Computed values

| crystal | space group | system | theory | remark | result |
|---|---|---|---|---|---|
| dysprosium-doped tetragonal HfO₂ (space group P42/nmc) with Dy on 6.25% of its cation sites and compensating vacancies on 1.56% of its O sites | - | stress-free, one quasi-random Hf30Dy2O63 cell | r2SCAN+rVV10 | - | Dy effective coordination number 7.8; average first-shell bond length of Dy 2.323 Å; Hf effective coordination number 6.7; average first-shell bond length of Hf 2.141 Å; O effective coordination number 3.4; average first-shell bond length of O 2.151 Å |
| Sn on In's site near the interface of amorphous HfO2 on amorphous In3GaZn2O8 | - | 6.6 Å into the amorphous In3GaZn2O8 from interface 1 | TASK | one site in one model; shallow levels aren't counted | Fermi-level-independent charge state in the band gap of amorphous In₃GaZn₂O₈ 1 e |
| gas-phase reaction InMe2(NEt2) → InMe2(NHEt) + C2H4 | - | - | PBE0-D3(BJ) | not checked against measurements | enthalpy of activation at 298 K (one step) 248.3 kJ mol⁻¹; single-step entropy of activation, ΔS‡, at 298 K and 1 bar -2 J/(mol K) |
| elemental ruthenium (Ru) | - | - | LAK | not checked against measurements | SF, summed over both spins 66.6 Å⁻²; ⟨vF⟩ 7.62 ×10⁵ m/s; density of states at the Fermi level 0.770 states/(eV atom) |
| Mo(110)-(2×1)-O (0.5 ML, threefold hollow sites) | - | reaction aniline → NHPh* + H* (by N-H scission, with the H going to the surface's O), 1.12 nm² cell | rev-vdW-DF2//r2SCAN+rVV10 | r2SCAN+rVV10 missed its lab check on barriers | surface reaction barrier starting from the adsorbed state 0.83 eV; transition-state energy relative to the separated reactants -0.38 eV |
| amorphous InGaZnO₄ cooled from the melt at 270 K/ps | - | O atom (bonded to 1 In, 1 Ga and 2 Zn at 1.90 to 2.18 Å), defect-free, quenched sample 4 | DFT (r2SCAN) | such values missed their lab check; a learned potential made the glass | ¹⁷O C_Q -3.42 MHz; asymmetry ηQ of the quadrupole coupling tensor 0.72 |
| zinc-blende-type ZnO alloyed with Na and Sc at cation fractions of 4.17% and 4.17%, respectively | - | stress-free, one quasi-random Zn44Na2Sc2O48 cell | DFT (r2SCAN) | not checked against measurements | total energy difference with respect to the wurtzite phase 31.3 meV per formula unit |
| LaOs₂Si₂ | No. 139 | (100) top surface, current along [010], single crystal with fully diffuse surfaces | r2SCAN + a Boltzmann size-effect model | not checked against measurements; its bulk resistivity comes from a calculation that missed its lab check | ρ_film (5 nm, 295 K) 46.1 μΩ·cm; ρ_film (10 nm, 295 K) 37.0 μΩ·cm; ρ_film (20 nm, 295 K) 31.8 μΩ·cm |
| amorphous In-Ga-Zn oxide (In:Ga:Zn = 4:2:3) | - | O atom (bonded to 2 In and 1 Ga; 1.86 Å from the defect) at interstitial H (charge -1; as a hydroxyl; nearest metals In at 2.4 Å, In at 2.5 Å, Ga at 2.9 Å, Ga at 2.9 Å and In at 3.1 Å) | DFT (r2SCAN) | such values missed their lab check; a learned potential made the glass; it may ionize in a larger cell; metals trap two of the electrons, and in HSE06 such forms are almost never as stable as charge +1; includes a lasting rearrangement of the glass | ¹⁷O C_Q 3.55 MHz; asymmetry ηQ of the quadrupole coupling tensor 0.65 |
| β-Si₃N₄ (0001) with surface densities of 6.0 nm⁻² for NH₂ and 6.0 nm⁻² for NH | - | O atom (in C2H4O; bonded to C, and to Si of the surface; accepting an H bond from N) of reacted MeCHO (turned into C2H6NO (with NH2 from the slab, on Si)), coverage 0.67 per nm² | r2SCAN on r2SCAN+rVV10 geometries | other products may be lower | ground-state Bader charge of O -1.41 e; Bader charge of O with the core hole (hole charge included) -0.81 e; adsorbate Bader electron gain in the core-hole state (overstates charge transfer) 0.33 |
| m-phase HfO₂(010) film between TiN(001) contacts with 3.7 added oxygen atoms per square nanometer | - | Hf atom (bonded to 7 O at 2.16 to 2.30 Å and 1 C at 2.25 Å; bonded to the added C; 3.1 Å into the monoclinic HfO2(010) from the electrode's outer plane) at C on O's site (2.2 Å into the monoclinic HfO2(010) from the electrode's outer plane) in a stack | r2SCAN ΔSCF | atoms' shifts narrowly missed their lab check; one small model of the interface; the shift's zero is unsure by a few tenths of an eV; the frozen core made Hf's shifts 21% too large in test molecules | ΔEB(Hf 4f) with respect to the mean EB 3 to 5.5 Å from the metal in monoclinic HfO₂(010) without the defect -0.24 eV |
| aqueous oxidation of the Si-As bond of Si(OH)3-AsH2 (a cluster model of arsenic-doped silicon) by H2O2 | - | 3 further explicit waters, etchant at 1 mol/L, multistep oxidation | ωB97M-V/SMD//B3LYP-D4 | this method missed its lab check | free energy of activation ΔG_act (25 °C, max. rise from reactants or any prior minimum) 96.6 kJ mol⁻¹; log10 of the Eyring rate constant per bond (s⁻¹) at 25 °C and 1 M etchant -4.1; base-10 logarithm of the second-order rate constant per bond in L/(mol·s) from the Eyring equation at 25 °C and infinite dilution -4.1 |
| isolated neutral Li–Hg atom pair | - | lowest electronic state found, relative to the separate atoms | scalar-relativistic Hartree-Fock | not checked against measurements | interatomic potential at 1.5 Å 6.931 eV; interatomic potential at 1.6 Å 5.121 eV; interatomic potential at 1.8 Å 2.816 eV; interatomic potential at 2 Å 1.533 eV; interatomic potential at 2.2 Å 0.830 eV; interatomic potential at 2.4 Å 0.450 eV |
| vacancy-compensated Ca-doped zinc-blende Al₀.₇₅Sc₀.₂₅N (12.5% of cation sites substituted, 4.17% of N sites vacant) | - | stress-free, one quasi-random Al30Sc12Ca6N46 cell | r2SCAN+rVV10 | - | cell volume divided by the number of cation sites 24.09 Å^3 |
| gas-phase dissociation InMe2(OtBu) → InMe(OtBu) + CH3 | - | - | B2GP-PLYP-D3(BJ)//ωB97X-D3(BJ) | not checked against measurements | bond strength (BDE, 0 K) 2.54 eV |
| elemental silicon (Si) | - | substitutional Ga complexed with substitutional C, charge -1, C3v symmetry, local vibrational mode: the highest of 2, 2-fold degenerate | RPBE at r2SCAN's lattice | - | ω_harm (64-site cell, 1 k-point) 637 1/cm |